First-principles data

Calculations on Cr (110) on a HfSiO4 (100) substrate with r2SCAN+rVV10 (remark: this method failed a lab check: a work of adhesion's change between two substrates) yield a Young–Dupré contact angle of 123 °.